At the DFT-PBE level, cubic Laves phase CaPt₂ shows a cell volume per atom of 19.1 Å^3/atom.